First-principles data

At the r²SCAN+rVV10 level, monoclinic scandium hafnium telluride Sc2HfTe4 (space group C2/m, No. 12) shows a mean Bader charge (Sc) of 1.58 e, a mean Bader charge (Hf) of 1.49 e and a mean Bader charge (Te) of -1.16 e.
According to r2SCAN meta-GGA, orthorhombic intermetallic Y3Cu2Ga7 (space group Cmmm, No. 65) has a mean Bader charge (Y) of 1.62 e, a mean Bader charge (Cu) of -0.69 e and a mean Bader charge (Ga) of -0.50 e.